DFT results

| formula | symmetry | theory | calculated band gap Eg [eV] |
|---|---|---|---|
| Mg2GePCl5 | P3m1 | hybrid DFT (HSE06) | 2.83 |